First-principles data

Formula & Space group & Theory & Remark & Result \\
\hline
MgHgSe2 & P-4m2 & HSE06 hybrid DFT & - & highest phonon frequency at q = 0 for the cell used in the calculation 275.2 cm⁻¹ \\
Ca2CuO4 & I4/mmm & HSE06 hybrid DFT & - & density of states within about 0.2 eV of the Fermi energy 0.085 states/eV per atom \\
Ir$_{2}$RhP$_{3}$I$_{5}$Cl & Cm, #8 & HSE06+D3(BJ) & - & average volume per atom 24 Å^3/atom \\
ZrTi$_{2}$Pt$_{3}$Si$_{3}$ & P3m1, #156 & PET-OMat-S (machine-learned potential) & without LO-TO splitting & highest optical phonon frequency at Γ 333 cm⁻¹ \\